DFT results

CoBaSbH₂ (P6₃/mmc)
functional: DFT-r2SCAN
remark: not an altermagnet
spin polarisation of the current along its most favourable direction: 0.00 %
maximal altermagnetic spin-splitting energy: 0.00 eV
average AM spin splitting: 0.000 eV